Computed values

Crystal; Case; Functional; Remark; Initial-state Zn 1s binding-energy shift (relative to its element's mean in the defect-free film) [eV]; Initial-state Zn 1s binding-energy shift (relative to the same atom without the defect) [eV]
a-InGaZnO4 (low density, 5.24 g/cc); "Zn atom (bonded to 4 O; 3.77 Å from the defect) at an O vacancy holding one H (charge +1; as H on metal; the missing O was bonded to 1 Ga and 2 Zn; nearest metals Ga at 1.9 Å, Zn at 2.1 Å, Zn at 2.2 Å, Zn at 3.0 Å and Ga at 3.0 Å)"; r2SCAN meta-GGA; "not checked against measurements; a learned potential made the glass; includes a lasting rearrangement of the glass; without the cell's charged background, about 0.2 eV higher per unit of positive charge; with the core hole its sign may differ"; 0.35; 0.22